First-principles data

RaGe (space group Cmcm, orthorhombic) was studied in r2SCAN, where its calculated density equals 6.92 g/cc, its energy relative to competing phases equals -14 meV/atom, its E_coh per atom equals 3.22 eV atom⁻¹ and its total DOS at the Fermi energy equals 0.25 per eV per atom.

Within r2SCAN, LaP3O9 (space group C2221) is found to have a formation energy of -2.73 eV atom⁻¹.

Within r2SCAN, Ba4Cu3WO12 (space group R-3m, rhombohedral) is found to have a calculated density of 6.99 g/cc, an energy relative to competing phases of 55 meV/atom and an E_coh per atom of 5.14 eV atom⁻¹.

NaSbSe2 (space group Cc) was studied in r2SCAN+rVV10, where its calculated electronic band gap equals 0.90 eV. Measurements on NaSbSe2 (Fm-3m) find a band gap of 1.3 eV (298 K, approximate).

Within r2SCAN+D4, WSeS (space group R3m, rhombohedral) is found to have a calculated density of 8.40 g/cc and an energy relative to competing phases of 8 meV/atom.

Within r2SCAN, Nb4Pd5Sn5 (space group I-4, tetragonal) is found to have a magnetization M of 0.00 μB/atom.

Within r2SCAN+U, NaAgFe2O4 (space group P21) is found to have a calculated density of 4.63 g/cc and an energy relative to competing phases of 40 meV/atom.

Within LDA, Gd2Mg3Tl3 (space group Fmmm, orthorhombic) is found to have a magnetization M of 0.00 μB/atom.

Within r2SCAN+U, Rb3CoF6 (space group C2/m, monoclinic) is found to have a volume of 18.2 A^3/atom.

Na4MnOF4 (space group Cm, monoclinic) was studied in r2SCAN+U, where its formation energy equals -2.73 eV atom⁻¹.

TaV3Ru2B4 (space group Amm2) was studied in r2SCAN, where its max. atomic moment equals 0.46 μB, its μ_0M_s equals 0.21 T, its absolute spin polarisation at the Fermi level equals 30 % and its FM stabilisation energy against the most favourable competing order equals 3 meV per magnetic atom.

Cs2CN2 (space group C2/m, monoclinic) was studied in PBE, where its volume equals 25.2 A^3/atom.